First-principles data

Sn4Se5S3 in Cm, +1% uniaxial strain along [100], other dimensions held; r2SCAN+D3(BJ); CBM effective mass 0.37 m_e
cinnabar (mercury(II) sulfide), -3% biaxial strain in the (0001) plane; DFT (r2SCAN); CBM effective mass 0.53 m_e; vs expt.: unstrained HgS (sphalerite, F-43m): electron mass 0.045 m_e
PbCaSb4O12 in P-31m; DFT (PBEsol); CBM effective mass 0.39 m_e
TaVO5 in P2_1/m; DFT (PBEsol) (remark: doubtful); CBM effective mass 2.99 m_e
LaYAl2O6 in R32; PW91 (remark: doubtful: the k-points may have missed a band edge, or a crossing of bands); CBM effective mass 1.30 m_e
Y2In3N5 in R-3m; AM05; CBM effective mass 0.16 m_e
CdSnSi2O6 in C2/c, +1.2% biaxial strain in the (001) plane; DFT (PBEsol); CBM effective mass 1.88 m_e
zirconium oxide in P4_2/nmc; DFT-LDA; CBM effective mass 0.78 m_e
Rb2GeSe3 in C2/m, +3% biaxial strain in the (001) plane; DFT (PBEsol); CBM effective mass 1.02 m_e
CaZn3O4 in Amm2, +2% biaxial strain in the (010) plane; DFT (PBEsol); CBM effective mass 0.22 m_e
ordered SnGePI0.5Br0.5, nanosheet, +0.75% biaxial strain in its plane; DFT (PBE) (remark: doubtful: the k-points may have missed a band edge, or a crossing of bands); CBM effective mass 0.33 m_e
Hf3Si3N8 in C2; DFT (PBEsol); CBM effective mass 0.63 m_e